Simulation summary

## reaction MoH2Cp2* → MoH2(Cp)* + (Cp)* on Mo(110) precovered with 1.7 (Cp) per nm², 1.75 nm² of surface per periodic cell
r2SCAN+rVV10//rev-vdW-DF2 results
remark: the same calculation in rev-vdW-DF2 missed its lab check on clean surfaces' barriers
energy of the transition state relative to the gas-phase reactant: -4.28 eV

## the reaction BH3* → BH2* + H* on Rh(111) precovered with 1.3 hfac per nm², 1.57 nm² cell, hfac: hexafluoroacetylacetonate
rev-vdW-DF2 results
remark: this method missed its lab check on clean surfaces' barriers; any barrier to entering the layer is left out
energy of the transition state relative to the gas-phase reactant: -2.59 eV

## reaction Ru(cymene)(tmm)* → Ru(cymene)* + tmm* on Ru(0001) precovered with 7.5 O per nm², 1.59 nm² cell, cymene: p-cymene, tmm: trimethylenemethane
optB88-vdW//rev-vdW-DF2 results
remark: the same calculation in rev-vdW-DF2 missed its lab check on clean surfaces' barriers; any barrier to entering the layer is left out; only an estimate, as no saddle converged
energy of the transition state relative to the gas-phase reactant: -1.52 eV

## the reaction chd* → cyclo[CH2CHCHCHCHCH]* + H* on Ir(111) precovered with 2.9 CH2CHCH2 per nm², 1.03 nm² cell, chd: 1,3-cyclohexadiene
optB88-vdW//rev-vdW-DF2 results
remark: the same calculation in rev-vdW-DF2 missed its lab check on clean surfaces' barriers; the layer rearranges into a higher form than its reference, and a lower one may exist; any barrier to entering the layer is left out
energy of the transition state relative to the gas-phase reactant: -0.92 eV